With r2SCAN+rVV10, we obtain for the reaction P(SiH3)3(g) → P(SiH3)2* + SiH3* (dissociative adsorption) at the two atoms of one dimer (bare Ge and bare Ge) on Ge(001)-(2×1):H surface, apart from the reacting sites (2.56 nm² slab cell) a zero-point correction to the activation barrier (from the adsorbed state) of -0.02 eV, a zero-point correction to the transition-state energy (relative to the separated reactants) of 0.02 eV, a zero-point correction to the adsorption energy before reaction of 0.05 eV and a zero-point correction to the reaction energy (from the separated reactants to the product) of 0.03 eV.